Within HSE03, KLiWO4 (space group I-4) (remark: doubtful) is found to have a harmonic average of the effective mass of holes over crystal directions of 5.678 m0.

Within r2SCAN+D3(BJ), C10H6S2 (space group P-1) (remark: doubtful) is found to have a harmonic average of the effective mass of holes over crystal directions of 3.325 m0.

Within mBJ, Pb3ZrTiSnO9 (space group Cm) (-1% biaxial strain in the (010) plane) is found to have a harmonic average of the effective mass of holes over crystal directions of 0.804 m0.

Within HSE06, K₂ZrTiO₆ (space group #8) (-0.8% strain applied along the [100] axis) (remark: doubtful) is found to have a harmonic average of the effective mass of holes over crystal directions of 4.764 m0.

Within r2SCAN, Li₂TlAsS₄ (space group #121) (remark: doubtful) is found to have a harmonic average of the effective mass of holes over crystal directions of 0.742 m0.

C₄H₂₀B₄I₂N₂O₆ (space group #2) (under 3 GPa) was studied in r2SCAN+D3(BJ)-ATM+SOC (remark: doubtful), where its harmonic average of the effective mass of holes over crystal directions equals 5.751 m0.

Within rev-vdW-DF2, TeAsBr (space group #12) (in the TeAsI lattice) is found to have a harmonic average of the effective mass of holes over crystal directions of 0.870 m0.

α-Bi₂Te₃ (+1.6% strain applied along the [0001] axis) was studied in rVV10, where its harmonic average of the effective mass of holes over crystal directions equals 0.107 m0, its strain energy per atom equals 0.812 meV atom⁻¹ and its uniaxial stress (+ tensile, − compressive) equals 0.446 GPa. Experimentally, unstrained Bi2Te3 (R-3m) has a hole mass of 0.21 m_e (300 K).

CH₄N₂S (space group #18) (under 0.5 GPa) was studied in r2SCAN+rVV10 (remark: doubtful), where its harmonic average of the effective mass of holes over crystal directions equals 1.667 m0.

Within LDA, KAuS₂O₈ (space group #2) (remark: doubtful) is found to have a harmonic average of the effective mass of holes over crystal directions of 2.742 m0.

MgPbHg₂Te₄ (space group #121) was studied in r2SCAN, where its harmonic average of the effective mass of holes over crystal directions equals 0.558 m0, its C11 equals 41.49 GPa, its C12 equals 32.89 GPa, its C13 equals 30.99 GPa and its C33 equals 41.77 GPa.

Within SG4, C₂₂H₁₂Se₄ (space group #2) is found to have a harmonic average of the effective mass of holes over crystal directions of 2.340 m0.

Within rev-vdW-DF2, TiBr2I2 (space group Cmmm) (remark: doubtful: the gap is so narrow that the bands may be inverted) is found to have a harmonic average of the effective mass of holes over crystal directions of 1.207 m0.

Cd5Mg2STe6 (space group Cm) was studied in r2SCAN, where its harmonic average of the effective mass of holes over crystal directions equals 0.320 m0.

Within SG4, Pb₃Sc₂O₆ (space group #139) is found to have a harmonic average of the effective mass of holes over crystal directions of 0.845 m0.

C₃H₆N₈ (space group #2) ((001) plane strained biaxially by -1%) was studied in r2SCAN+D3(BJ) (remark: doubtful), where its harmonic average of the effective mass of holes over crystal directions equals 2.582 m0.